gaseous Zr(NCO)4⁺, doublet, cation of: tetrakis(isocyanato)zirconium by ωB97X-D3(BJ) → smallest zirconium–nitrogen internuclear separation (central atom to ligand) 1.976 Å, largest Zr–N separation between centre and ligand 2.089 Å, minimum N-Zr-N angle 74 °, maximum N–Zr–N valence angle 116 °
gaseous Zr(NHtBu)(NMe2)3 by PBE0-D3(BJ) → shortest Zr-N distance, centre to ligand 2.047 Å, longest Zr–N distance from central atom to ligand 2.065 Å, intrinsic atomic orbital charge on the central Zr 1.39 e, Bader charge of the central Zr atom 2.40 e
gaseous Zr(NMe2)4(NCMe), NCMe: acetonitrile by PBE0-D3(BJ) → shortest Zr-N distance, centre to ligand 2.058 Å, longest Zr–N distance from central atom to ligand 2.524 Å, intrinsic atomic orbital charge on the central Zr 1.38 e, Bader charge of the central Zr atom 2.43 e
gaseous [Zr(NH2)4]2 by PBE0-D3(BJ) → shortest Zr-N distance, centre to ligand 2.054 Å, longest Zr–N distance from central atom to ligand 2.498 Å, intrinsic atomic orbital charge on the central Zr 1.55 e, Bader charge of the central Zr atom 2.54 e, central atom–central atom distance 3.244 Å